Formula	Case	Functional	Remark	Result
clean AlAs (110) facet	reaction P (adatom) + As (top layer) → P (top layer) + As (adatom) (an adatom's exchange into the top layer), surface supercell of 1.36 nm²	r2SCAN+rVV10	-	ZPE contribution to the activation energy -0.01 eV; zero-point energy correction to the reaction energy 0.01 eV
otherwise clean Si(001)-2×1, with one Ge atom just under the site	reaction H* + H* → H2(g) (recombinative desorption) at neighbouring atoms of two dimers in one row (Si-H and Si-H), 2.36 nm² cell	r2SCAN+rVV10	a bare dimer is flat rather than buckled in some state	ZPE contribution to the activation energy -0.10 eV; zero-point energy correction to the reaction energy to the separated products -0.16 eV
Si(100) (2×1) dimer surface, one OH and one H per dimer, OH on the same-side atom of successive dimers	reaction O-H* + MoO2Cl2 → O-MoO2Cl* + HCl (first ligand exchange), surface supercell of 1.18 nm²	r2SCAN+rVV10	-	zero-point energy correction to the activation energy from the adsorbed state -0.15 eV; zero-point vibrational contribution to the energy of the activated complex, relative to the separated reactants -0.10 eV; ΔE_ZPE of adsorption, prior to reaction 0.05 eV; ZPE correction to the reaction energy, separated reactants → separated products -0.11 eV
TMS-capped α-cristobalite SiO2(101) (2.4 OTMS/nm², 2.4 OH/nm²)	etch step (*O)Si(CH3)3 + HI(g) → (*O)SiI(CH3)2 + CH4(g) (HI replacing CH3), cell area 1.63 nm²	r2SCAN+rVV10	-	zero-point correction to the activation barrier from the adsorbed state 0.12 eV; zero-point contribution to the energy of the transition state above the separated reactants 0.14 eV; zero-point vibrational energy correction to the adsorption energy before reaction 0.02 eV; ZPE correction to the reaction energy (separated reactants → separated products) 0.09 eV
otherwise H-covered 4H-SiC(0001)	reaction C2H2(g) → C2H2* (addition to dangling bonds; one C atom bonds to the bare site) at a bare Si atom, H on an adjacent Si, 0.98 nm² surface cell	r2SCAN+rVV10	-	zero-point energy correction to the activation energy from the adsorbed state -0.01 eV; zero-point vibrational contribution to the energy of the activated complex, relative to the separated reactants 0.00 eV; ΔE_ZPE of adsorption, prior to reaction 0.02 eV; ΔZPE of reaction (separated reactants → product) 0.06 eV
amorphous HfO2 with 6.7 F per nm²	ligand transfer F* + HI → I* + HF, which hands I to a top Hf atom (originally bonded to 5 F and 1 O), 1.19 nm² cell	r2SCAN+rVV10	one patch of a glass that a learned potential made; the saddle covers only part of the step; the surface is metastable, as it has a lower form	zero-point correction to the activation barrier from the adsorbed state -0.02 eV; zero-point contribution to the energy of the transition state above the separated reactants 0.01 eV
clean Ge(001)-2×1	reaction Ge2H6(g) → GeH3* + GeH3* (dissociative adsorption; the two halves go to facing atoms of two dimer rows) at whichever two nearby dimer atoms give the lowest path (bare Ge and bare Ge), 2.56 nm² cell	r2SCAN+rVV10	-	zero-point energy correction to the activation energy from the adsorbed state 0.00 eV; zero-point vibrational contribution to the energy of the activated complex, relative to the separated reactants 0.01 eV; ΔE_ZPE of adsorption, prior to reaction 0.00 eV; ΔZPE of reaction (separated reactants → product) 0.02 eV
(111) surface of platinum carrying 5.6 Cl per nm² on the terrace	etch step *PtCl + *Cl → PtCl2(g) (the Pt is an adatom, and takes Cl from the terrace), cell area 1.07 nm²	r2SCAN+rVV10	its electronic state is in doubt; the saddle may be that of another motion	zero-point-energy contribution to the activation barrier -0.01 eV
bixbyite-structure In2O3(111) surface hydroxylated with 3.4 bridge-bonded OH per nm²	reaction O-H* + SnMe4 → O-SnMe3* + CH4 (first ligand exchange), surface supercell of 1.78 nm²	r2SCAN+rVV10	-	zero-point energy correction to the activation energy from the adsorbed state 0.01 eV; zero-point vibrational contribution to the energy of the activated complex, relative to the separated reactants 0.02 eV; ΔE_ZPE of adsorption, prior to reaction 0.01 eV; ZPE correction to the reaction energy, separated reactants → separated products -0.01 eV
monolayer MoS2, with one top S in 16 missing	etch step CHF3(g) → CHF2 (on 1 S) + F (on 2 Mo) (CHF3 breaking its C-F bond), cell area 1.40 nm²	r2SCAN+rVV10	-	zero-point correction to the activation barrier from the adsorbed state -0.08 eV; zero-point contribution to the energy of the transition state above the separated reactants -0.07 eV; zero-point vibrational energy correction to the adsorption energy before reaction 0.01 eV; ΔZPE of reaction (separated reactants → product) -0.02 eV
Cl-covered Ge(001)-2×1	reaction C (second layer) + Ge (top layer) → C (top layer) + Ge (second layer) (direct exchange between the top two layers; the two bonded atoms swap places directly, with no adatom or vacancy to help), 2.56 nm² cell	r2SCAN+rVV10	-	ZPE contribution to the activation energy -0.02 eV; zero-point energy correction to the reaction energy 0.01 eV
(111) surface of rhodium carrying 4.0 Br per nm² on the terrace	etch step *RhBr + *Br → RhBr2(g) (the Rh is an adatom, and takes Br from the terrace), cell area 0.99 nm²	r2SCAN+rVV10	another form of the site takes a further ligand with no barrier; r2SCAN+rVV10's magnetism here may be an artefact	zero-point-energy contribution to the activation barrier 0.00 eV
(0001)-oriented Ru surface carrying 25% of a monolayer of O in hcp hollows with 2×2 ordering	reaction Ru(EtCp)2 → C14H17Ru* + H* (dissociative adsorption), surface supercell of 1.01 nm²	r2SCAN+rVV10	-	zero-point energy correction to the activation energy from the adsorbed state -0.16 eV; zero-point vibrational contribution to the energy of the activated complex, relative to the separated reactants -0.17 eV; ΔE_ZPE of adsorption, prior to reaction -0.01 eV; ΔZPE of reaction (separated reactants → product) -0.13 eV
uncovered Mo(110) surface	reaction SiH2Cl* → SiH2* + Cl* (further dissociation; following SiH2Cl2 → SiH2Cl* + Cl*; the grafted Si is bonded to three Mo of the surface), surface supercell of 1.12 nm²	r2SCAN+rVV10	-	ZPE contribution to the activation energy 0.00 eV; zero-point energy correction to the reaction energy 0.00 eV
β-Si3N4(0001) with a mixed termination of 6.0 NH2 nm⁻² and 6.0 NH nm⁻²	etch step (*N)2(*NH)Si(CF3) + HCl(g) → (*N)2(*NH)SiCl + CHF3(g) (HCl replacing CF3), in-plane cell area of 1.50 nm²	r2SCAN+rVV10	-	ZPE correction to the activation energy from the adsorbed state -0.06 eV; zero-point energy difference, transition state minus isolated reactants -0.03 eV; ΔZPE_ads (before reaction) 0.03 eV; ZPE correction to the reaction energy (separated reactants → separated products) 0.16 eV
bare (10-10) surface of wurtzite ZnO	reaction MoO2Cl* → MoO2* + Cl* (further dissociation; following MoO2Cl2 → MoO2Cl* + Cl*; the grafted Mo is bonded to two O of the surface), surface supercell of 1.34 nm²	r2SCAN+rVV10	-	ZPE contribution to the activation energy -0.01 eV; zero-point energy correction to the reaction energy -0.01 eV
α-AlF3(01-12) with one extra AlF3 formula unit	ligand transfer F* + HBr → Br* + HF, which hands Br to the added Al atom (originally bonded to 5 F), cell area 1.92 nm²	r2SCAN+rVV10	-	zero-point correction to the activation barrier from the adsorbed state -0.04 eV; zero-point contribution to the energy of the transition state above the separated reactants 0.00 eV; zero-point vibrational energy correction to the adsorption energy before reaction 0.04 eV; ZPE correction to the reaction energy (separated reactants → separated products) 0.04 eV
NiSi (bare (010) surface, Pnma, b = shortest axis)	etch step CCl4(g) → CCl2 (on 2 Ni) + 2 Cl (each on 1 Si), where the CCl2 is held only through its Cl, with no bond from its C to the surface (CCl4 breaking its C-Cl bond), cell area 1.13 nm²	r2SCAN+rVV10	the surface is metastable, as it has a lower form	zero-point correction to the activation barrier from the adsorbed state -0.02 eV; zero-point contribution to the energy of the transition state above the separated reactants -0.01 eV; zero-point vibrational energy correction to the adsorption energy before reaction 0.01 eV
hydroxylated α-Al2O3(0001) surface (15.3 bridging OH nm⁻²)	reaction O-H* + O-Si(SiCl3)Cl2* → (O)2Si(SiCl3)Cl* + HCl (later ligand exchange; following O-H* + Si2Cl6 → O-Si(SiCl3)Cl2* + HCl; the grafted Si is bonded to one O and two OH of the surface; SiCl3 = trichlorosilyl), surface supercell of 1.37 nm²	r2SCAN+rVV10	other bonds change too; the saddle covers only part of the step	ZPE contribution to the activation energy -0.08 eV